Sc5SbP4 (Immm) was studied in GGA-PBEsol, where its K_0 equals 95 GPa.
Within SevenNet-0 (machine-learned potential), Ga₂Cu₂SO₃ (Cm) is found to have a K_0 of 85 GPa.